Simulation summary

## (101) surface of α-cristobalite SiO2 with 4.9 Q³ silanols/nm², band of the bend of OH bonded to Si (the higher in wavenumber of 2 such; one mode per cell) at the reacting site after the step Hf-O-H* + InMe3 → Hf-O-InMe2* + CH4 (earlier: HfCl4 binds at O-H and loses Cl as HCl, then H2O replaces the grafted group's Cl with OH, releasing HCl (three times)), in-plane cell area of 1.6 nm²
r2SCAN+rVV10 results
remark: not checked against measurements; the product may have lower forms
I_IR per cell (E ⊥ surface): 110 km/mol

## one F atom replacing one O atom in amorphous In-Ga-Zn oxide (In:Ga:Zn atomic ratio 2:3:1)
r2SCAN results
remark: a learned potential made the glass; not checked against measurements; a lower hop is often missed; one hop doesn't show how mobile it is
standard deviation over sites of the lowest single-hop barrier for F migration, charge +1: 0.60 eV

## hydroxyl-terminated monoclinic HfO2 (-111) (terminal OH: 2.3 nm⁻², bridging OH: 2.3 nm⁻², H2O: 2.3 nm⁻²), O atom (bonded to Ru; accepting an H bond from O) of intact adsorbed RuO4, surface coverage 0.76 nm⁻²
PBEsol ΔSCF on r2SCAN+rVV10 geometries results
remark: its lab check passed, but had no case like this; a bond of the surface opens; less sure, as electrons probably drifted into a level that the hole pulls down
O 1s BE (vs. E_vac of the adsorbate-free surface, one-point calibration to experiment): 535.49 eV
E_B(O 1s) − E_B(substrate O 1s): 0.60 eV

## bare Ta(110) slab, Cl atom (bonded to 3 Ta of the surface; one of 2 alike) of the adsorbed product of the step WCl4* → WCl3* + Cl* (earlier: WCl5 dissociates at its bond to Cl), surface coverage 0.81 nm⁻²
r2SCAN on r2SCAN+rVV10 geometries results
remark: the product may have lower forms
ground-state q_Bader(Cl): -0.73 e
net Bader charge of the core-ionized chlorine atom, core-hole charge included: -0.17 e
gain in QTAIM electron population of the adsorbate due to the core hole (exaggerates the charge transfer): 0.49
range (max − min) of Cl 2p3/2 shifts over like atoms in the initial-state approximation: 0.19 eV